DFT results

am-SiO2 with a surface OH concentration of 4.1 per nm², I atom (in I2Ti; bonded to Ti; one of 2 alike) of the adsorbed product of the step O-H* + O-TiI3* → (O)2TiI2* + HI (earlier: TiI4 binds at O-H and loses I as HI), coverage 0.69 per nm² by HSE06 ΔSCF on r2SCAN+rVV10 geometries (remark: its lab check passed, but had no case like this; one small patch, and a learned potential made the glass; the surface is metastable, as it has a lower form; the product may have lower forms) → I 3d5/2 BE (vs. E_vac of the adsorbate-free surface, one-point calibration to experiment) 625.67 eV
HfO2(-111) (monoclinic, hydroxylated, 2.3 terminal OH nm⁻² + 2.3 bridging OH nm⁻²), I atom (bonded to H, and to Hf of the surface) of intact adsorbed HI, coverage 0.76 per nm² by HSE06 ΔSCF on r2SCAN+rVV10 geometries (remark: its lab check passed, but had no case like this; at best metastable, as a reacted form is lower) → I 3d5/2 BE (vs. E_vac of the adsorbate-free surface, one-point calibration to experiment) 626.36 eV
clean (110) surface of tungsten, I atom (in I3Ti; bonded to Ti, and to W of the surface) of reacted TiI4 (split into I3Ti (on W) and I (on W)), coverage 0.88 per nm² by PBEsol ΔSCF on r2SCAN+rVV10 geometries (remark: its lab check passed, but had no case like this; other products may be lower) → I 3d5/2 binding energy (referenced to the Fermi level, calibrated to one measured line) 619.82 eV